Calculated properties

tin carbide (SnC) [R3m, no. 160]
functional: PET-MAD-S 1.6 (machine-learned potential)
energy of formation: 0.73 eV per atom

indium bismuthide (InBi) [R-3m, no. 166]
functional: LDA
density of states at the Fermi level: 0.552 states/eV per atom
mean Fermi velocity: 12.31 10⁵ m/s
energy relative to the F-43m structure: 23.92 meV/atom